When Zr on Sc's site next to Zr on Sc's site in cubic Sc2O3 (space group Ia-3) (charge 0, on the Sc site with 6 O at 2.08 to 2.16 Å, atom: Sc with 6 O at 2.08 to 2.32 Å, 3.4 Å from the defect) is calculated with HSE06 ΔSCF on r²SCAN geometries (remark: such values missed their lab check, which had only other elements; less sure, as charge may have moved towards the hole), the Sc 2p XPS chemical shift vs. the equivalent site in the defect-free crystal is -1.78 eV and the Sc 2p core-level binding energy shift relative to the average over Sc sites in the perfect crystal is -1.81 eV.